First-principles data

| Formula | Symmetry | System | Theory | Remark | Surface energy [J m-2] |
|---|---|---|---|---|---|
| RuAg | #166 | (11-20) slab, 5.4 Å slab | DFT (r2SCAN) | - | 1.65 |
| KCN | Cc | (010) surface, 10.9 Å film | DFT-PBEsol | - | 0.19 |
| Au2PdTi | #59 | (100) slab, 4.7 Å slab | PET-OMat-S (machine-learned potential) | - | 1.16 |
| Ga5P2As2Sb | #5 | (100) slab, 13.4 Å slab | HISS | doubtful: it includes the strain energy of another functional's geometry | 1.20 |
| PtCoSi | #216 | (110) slab, 9.6 Å slab | MACE-MPA-0 (machine-learned potential) | - | 1.76 |
| RaAs2O6 | #162 | (10-11) slab, 13.9 Å slab | BEEF-vdW | doubtful: it includes the strain energy of another functional's geometry | 0.47 |
| AuFr5Br4 | #139 | (100) slab, 5.2 Å slab | DFT-PBEsol | - | 0.15 |
| Pd5Se | #12 | (010) slab, 8.7 Å slab | DFT (r2SCAN) | - | 1.10 |
| SnIn2S | #122 | (110) slab, 4.4 Å slab | DFT (r2SCAN) | - | 0.31 |
| Ir3Zn | P-6m2 | (11-20) surface, 8.2 Å film | hybrid DFT (HSE06) | doubtful: it includes the strain energy of another functional's geometry | 2.61 |
| ZrYAs | #139 | (100) slab, 4.0 Å slab | r²SCAN+D3(BJ) | - | 1.66 |
| AlIn4As3Sb2 | #160 | (11-20) slab, 8.7 Å slab | optPBE-vdW | doubtful: it includes the strain energy of another functional's geometry | 0.45 |
| AgAuLa2Mg4 | #38 | (110) slab, 6.0 Å slab | hybrid DFT (HSE06) | doubtful: it includes the strain energy of another functional's geometry | 1.07 |
| Y3NiGa3Sn2 | P-62m | (10-10) surface, 18.7 Å film | DFT (r2SCAN) | - | 0.84 |
| BaZnO2 (barium zincate) | #62 | (100) slab, 9.0 Å slab | PET-OMAD-S (machine-learned potential) | - | 0.95 |
| AgCo5Ti4 | #123 | (101) slab, 11.7 Å slab | SevenNet-l3i5 (machine-learned potential) | - | 1.93 |
| Sc2Te3 (scandium(III) telluride) | #11 | (010) slab, 8.1 Å slab | DFT (r2SCAN) | - | 0.56 |
| InAg2Se2S | #9 | (010) slab, 12.5 Å slab | hybrid DFT (HSE06) | doubtful: it includes the strain energy of another functional's geometry | 0.34 |
| SnAg2La | #194 | (10-10) slab, 12.4 Å slab | optB88-vdW | doubtful: it includes the strain energy of another functional's geometry | 1.02 |
| VIrCuGa | F-43m | (110) surface, 10.5 Å film | PET-OMat-S (machine-learned potential) | - | 1.57 |
| ZnNi2Co | #139 | (100) slab, 3.5 Å slab | HSE12 | doubtful: it includes the strain energy of another functional's geometry | 1.34 |
| TiSiSb | #129 | (100) slab, 10.8 Å slab | DFT (LDA) | doubtful: it includes the strain energy of another functional's geometry | 1.72 |
| PtPdZn4 | C2/m | (100) surface, 8.1 Å film | hybrid DFT (HSE06) | doubtful: it includes the strain energy of another functional's geometry | 0.92 |
| AgCu5 | Cmmm | (010) surface, 10.9 Å film | DFT (LDA) | doubtful: it includes the strain energy of another functional's geometry | 2.35 |